Simulation summary

cubic CdTe(110) deposited on rhombohedral BaTiO3(11-20) | r²SCAN+rVV10 | work of separation 0.400 J/m² | shortest distance across 2.20 Å | interface dipole 0.526 eV
P42/mnm MgF2(101) on Fm-3m NaF(100), fit 2 | r²SCAN+rVV10 with HSE06 band edges | valence offset (film less substrate) -0.547 eV | conduction offset (film less substrate) 0.248 eV
fcc Al(100)/tetragonal Zn3P2(001) | r²SCAN+rVV10 with HSE06 band edges (remark: this method failed a lab check: a barrier's change between two metals on one substrate) | electron barrier 0.535 eV | hole barrier 0.636 eV [experimental value: Al on Zn3P2: Schottky barrier for holes 0.75 eV (single crystal, 1e+17 carriers per cm³, 300 K, C-V)]
α-ThSiO4(110) deposited on anti-Ruddlesden-Popper Ca4P2O(001) | r²SCAN+rVV10 | work of separation 0.830 J/m² | shortest distance across 2.22 Å | interface dipole 0.416 eV